First-principles data

Task: estimate the DFT (r2SCAN) result for Tl2CaP2O6 [R-3m].
Answer: cell volume per atom 15.5 Å3/atom

Q: What does DFT (r2SCAN) give for TiNaKF6 [P312, no. 149]?
A: The cell volume per atom is 16.4 Å3/atom.